First-principles data

We ran OFR2 on cubic Ba<sub>3</sub>PbO<sub>5</sub> (No. 215) and found that its electron effective mass is 0.44 m_e.
When tetragonal Cr<sub>2</sub>NiIr<sub>5</sub> (No. 139) is calculated with PET-OMat-S (machine-learned potential), the lowest optical phonon at the zone centre (negative if imaginary) is 71.60 cm⁻¹.
When Ti2Se3 (P21/m) is calculated with HLE17 (remark: doubtful: the average over energy may be far from the value at the Fermi level itself, and can even change the other way), the density of states within about 0.2 eV of the Fermi level is 0.543 states/eV per atom.
We ran DFT (r2SCAN) on monoclinic ordered Mg<sub>1.5</sub>Cd<sub>0.5</sub>Hf<sub>2</sub>Co<sub>3</sub> (No. 6) and found that its formation energy is 0.07 eV/atom.
We ran PET-OMAD-S (machine-learned potential) on tetragonal ordered LaSe<sub>0.8</sub>S<sub>0.2</sub> (No. 139) (remark: without LO-TO splitting) and found that its highest zone-center phonon is 245 cm-1.
When orthorhombic Cu<sub>4</sub>P<sub>2</sub>O<sub>9</sub> (No. 62) (on the lattice of Ni4P2O9) is calculated with hybrid DFT (HSE06), the magnetic moment is 0.13 μB/atom.
We ran SCAN on tetragonal TaIr<sub>3</sub>Al<sub>2</sub> (No. 123) and found that its calculated band gap is 0.00 eV.
We ran DFT (r2SCAN) on rhombohedral Mg<sub>3</sub>V<sub>2</sub>S<sub>8</sub> (No. 166) and found that its volume is 21.7 Å³/atom.
When tetragonal Pd<sub>2</sub>AuIn (No. 123) is calculated with DFT (PBEsol), the formation energy is -0.46 eV/atom.
We ran PBEsol+SOC on PrNi5 (P6/mmm) (+1.6% biaxial strain in the (0001) plane) (remark: doubtful) and found that its magnetic moment is 0.04 μB/atom.
We ran PET-OMat-S+D3(BJ) (machine-learned potential) on monoclinic BeMg<sub>2</sub>Zn<sub>2</sub>SeTe<sub>4</sub> (No. 8) (remark: without LO-TO splitting) and found that its highest zone-center phonon is 475 cm-1.
We ran RS-DDH on monoclinic LaYbH<sub>2</sub>O<sub>4</sub> (No. 6) (remark: 4f levels left out) and found that its calculated smallest direct gap is 6.317 eV and its median energy of the optical transitions is 12.37 eV.
When monoclinic TiSTe (No. 10) is calculated with DFT (PBEsol) (remark: doubtful: it includes the strain energy of another functional's geometry), the formation energy is -1.03 eV/atom.
When orthorhombic ZrAu<sub>3</sub> (No. 59) (+3% biaxial strain in the (010) plane) is calculated with DFT (r2SCAN), the density of states within about 0.2 eV of the Fermi level is 0.514 states/eV per atom, the energy relative to the unstrained cell is 19.63 meV/atom and the mean in-plane stress, positive in tension is 5.653 GPa.
When trigonal ordered ZrSe<sub>1.6</sub>Te<sub>0.4</sub> (No. 156) is calculated with hybrid DFT (HSE06), the calculated band gap is 0.00 eV.
When tetragonal Ti<sub>2</sub>ZrCo<sub>3</sub> (No. 123) is calculated with DFT (PBEsol), the lowest optical phonon at the zone centre (negative if imaginary) is 89.90 cm⁻¹.